Simulation summary

HSE06 on r²SCAN geometries run on amorphous Ga2O3, O atom (bonded to 3 Ga; 2.68 Å from the defect) at interstitial H (charge -1; as H on metal; nearest metals Ga at 1.5 Å, Ga at 2.9 Å, Ga at 2.9 Å, Ga at 3.0 Å and Ga at 3.0 Å) (remark: such values missed their lab check; a learned potential made the glass; usually not the lowest form at this charge; includes a lasting rearrangement of the glass) finished: ¹⁷O quadrupolar coupling constant C_Q = 5.80 MHz
LAK run on Zn₄Pd₄La₃ (Immm), relaxed using the r2SCAN functional, a the shortest axis and c the longest finished: specific Sharvin conductance, (001) plane = 0.308 ×10¹⁵ S/m², specific Sharvin conductance, (100) plane = 0.495 ×10¹⁵ S/m², specific Sharvin conductance, (010) plane = 0.386 ×10¹⁵ S/m², specific Sharvin conductance, (110) plane = 0.490 ×10¹⁵ S/m², specific Sharvin conductance, (101) plane = 0.489 ×10¹⁵ S/m², specific Sharvin conductance, (011) plane = 0.371 ×10¹⁵ S/m²
r²SCAN+rVV10 run on amorphous HfO₂ surface bearing 6.7 OH groups per nm², reaction O-H* + HfCp(NMe2)3 → O-Hf(C5H5)(NMe2)2* + HNMe2 (HfCp(NMe2)3 = (cyclopentadienyl)tris(dimethylamido)hafnium) at a full inhibitor layer of hexanethiol (bound by HexSH + OH* → C6H13S* + H2O; 4.2 per nm²), less one molecule per cell,, in-plane cell area 1.19 nm² (remark: a surface atom is drawn up, over an unknown barrier; an unconfirmed saddle; one patch of a glass that a learned potential made) finished: Bader charge of the reacting O atom at the transition state = -1.23 e, Bader charge of the reacting H atom at the transition state = 0.55 e, Bader charge of the reacting Hf atom at the transition state = 2.37 e, Bader charge of the reacting N atom at the transition state = -1.24 e
r²SCAN + T-matrix and Boltzmann transport run on wurtzite InN (P6₃mc), point defect Sb_In, q = +2, without phonon-carrier scattering, orientational average (remark: this method missed its lab check on dopants that give free carriers; the defect's scattering is probably a little low) finished: defect density required to reduce the lattice thermal conductivity by 10% at room temperature = 1.7e+19 cm⁻³, defect density required to reduce the lattice thermal conductivity by 50% at room temperature = 2.8e+20 cm⁻³
DFT-PBEsol run on zinc blende GaN with Zn on 25% of the cation sites and Nb on 12.5% of the cation sites, stress-free, one quasi-random Ga30Zn12Nb6N48 cell (remark: not checked against measurements) finished: a-axis lattice constant = 4.560 Å
rev-vdW-DF2//r²SCAN+rVV10 run on otherwise H-saturated Ge(001)(2×1), reaction BH3(g) → BH2* + H* (dissociative adsorption; BH2 goes to the Sn atom and H to the Ge atom) at the two atoms of one dimer (bare Ge and bare Sn), in-plane supercell area 2.56 nm² (remark: r2SCAN+rVV10 missed its lab check on barriers) finished: barrier height referenced to the adsorbed state = 0.30 eV, apparent barrier referenced to separated reactants = -0.76 eV, reverse barrier height E_b,rev = 0.36 eV
r²SCAN+rVV10 run on one N2 molecule on free-standing monolayer h-BN with a ten-atom hole (two fused rings) whose 8 rim atoms each carry one H, the relaxed defect's two sides differ, and one is called the upper, in its physisorption well on the way out below finished: height of its centre of mass above the sheet's mid-plane = -2.21 Å, lateral center-of-mass offset from the defect center = 0.35 Å, acute angle between the molecule's axis and the sheet's normal = 41 degrees, Bader net charge Q_mol on the molecule = -0.01 e, d_min(N_mol–H_sheet) = 2.69 Å, N-N bond length in the molecule = 1.098 Å
PW6B95-D3(BJ)//ωB97X-D3(BJ) run on the reactant complex of the gas-phase abstraction WOCl4 + SiH3 → WOCl3 + SiH3Cl, doublet (remark: not checked against measurements; strong spin-orbit coupling is left out) finished: enthalpy at 298 K with respect to the infinitely separated reactants = -17.2 kJ mol⁻¹
r²SCAN-D4//ωB97X-D3(BJ) run on gas-phase dissociation YCl2(OiPr) → YCl(OiPr) + Cl (remark: not checked against measurements) finished: 0 K bond dissociation energy = 5.28 eV
r²SCAN on HSE06 geometries run on tetragonal rutile SnO₂, point defect V_Sn, charge -1, spin 1/2, about C1 symmetry, nucleus: Sn with 6 O at 2.01 to 2.39 Å, 2.39 Å from the atom with the most spin (remark: the state is in doubt) finished: N↑ − N↓ in the atom's Voronoi cell = -0.003 electrons
r²SCAN-D4//PBE0-D3(BJ) run on the gas-phase reaction GeMe3(NH2) → GeMe3 + NH2 (remark: not checked against measurements) finished: bond dissociation enthalpy at 298 K = 348.6 kJ mol⁻¹
r²SCAN+rVV10 run on bare amorphous InGaZnO4, surface Zn atom (bonded to 4 O; 1.8 Å below the adsorbate-free surface's top heavy atom) beside reacted GaEt3 (split into C4H10Ga (on O) and C2H5 (on Ga)), coverage 0.86 per nm² (remark: one small patch, and a learned potential made the glass; other products may be lower) finished: Zn-O bond length (min) = 1.92 Å, longest Zn–O bond length = 2.14 Å